Calculated properties

Task: estimate the transition-state theory on r²SCAN+rVV10 (no better than guessing on published processes) result for the initial uptake of tetrakis(dimethylamido)molybdenum with no inhibitor on bare (100) face of TiN vs. amorphous Al₂O₃ with 7.2 OH per nm² (p_precursor = 10 Pa) (remark: this method missed its lab check on sticking probabilities; first steps on ideal surfaces, not a film's selectivity; one patch of a glass that a learned potential made; the slab has a lower form; this approach missed its lab check on selectivity; uptake on TiN(100) may be too high).
Answer: log10 of the uptake rate on TiN(100) over that on Al2O3 (150 °C) 0.0, log10 of the uptake rate on TiN(100) over that on Al2O3 (250 °C) 0.0 and log10 of the uptake rate on TiN(100) over that on Al2O3 (350 °C) 0.3